With r2SCAN+rVV10, harmonic, we obtain for LiBaInSb2 (I-4m2) (element: Ba) a r2SCAN rms vibrational amplitude of Ba per Cartesian direction at 298 K of 0.140 Å.